DFT-r2SCAN predicts that cubic SrRuO3 (Pm-3m) (remark: doubtful: it includes the strain energy of another functional's geometry) has an energy relative to the Imma phase of 22.64 meV/atom.
DFT-PBEsol gives Sn2MgO4 (No. 12) (remark: doubtful: it includes the strain energy of another functional's geometry) an energy relative to the Imma phase of 50.48 meV/atom.
revPBE gives ordered W0.5Mo0.5 (No. 65) (remark: doubtful: it includes the strain energy of another functional's geometry) an energy relative to the Imma phase of 5.57 meV/atom.
DFT-PBE gives tetragonal perovskite barium metaplumbate an energy relative to the Imma phase of 4.09 meV/atom.
DFT-PBE predicts that pyrite-type magnesium fluoride has an energy relative to the Imma phase of -27.69 meV/atom.
revTPSS gives AlYSe3 (No. 194) (remark: doubtful: it includes the strain energy of another functional's geometry) an energy relative to the Imma phase of -26.17 meV/atom.